Simulation summary

## Ca2Ni14B in P42/mnm
r2SCAN results
largest local moment: 0.77 Bohr magnetons
μ_0M: 0.35 T
abs(P(E_F)): 60 %
energy by which FM order is favored over the best competing order: 15 meV per magnetic atom

## W2B in Fddd
r2SCAN results
density ρ: 17.08 g cm⁻³
E_hull (compound itself excluded from the hull): 11 meV/atom
E_coh per atom: 7.63 eV/atom
total DOS at the Fermi energy: 0.48 per eV per atom
experimental value: W2B (tetragonal, I4/mcm): density 17.09 g/cm³ (theoretical (X-ray) density)

## LaCuAs2 in P4/nmm
r2SCAN+rVV10 results
net spin moment: 0.00 Bohr magnetons per atom

## Na2Li8O5 in I4/mmm
evGW0 results
theoretical VBM–CBM gap: 7.90 eV

## Ti8Ru9Ir7Ga8H in Imm2, no spin
r2SCAN results
density ρ: 11.77 g cm⁻³
E_coh per atom: 5.94 eV/atom
total DOS at the Fermi energy: 0.047 per eV per atom

## YNb2Al4 in I4/mmm
r2SCAN results
density ρ: 4.90 g cm⁻³
E_coh per atom: 4.96 eV/atom
total DOS at the Fermi energy: 0.436 per eV per atom

## Sr16Au2Zr3Ti11O48 in P1
r2SCANh results
theoretical SOC-corrected band gap: 1.48 eV
density ρ: 5.60 g cm⁻³
E_hull (compound itself excluded from the hull): 52 meV/atom

## Na4Bi3TaO12 in R-3
r2SCAN results
bulk modulus: 71 GPa